Neutral antisite Ir on the Ta sublattice in TaIrO4 in C2/m (48-atom simulation cell) was studied in r²SCAN, where its mean radial displacement of the defect's first coordination shell (positive outward) equals 0.009 Å and its largest host-atom relaxation distance equals 0.387 Å.